First-principles data

InGaAlBP4 (Cm)
functional: GGA-PBEsol
remark: doubtful
εs: 13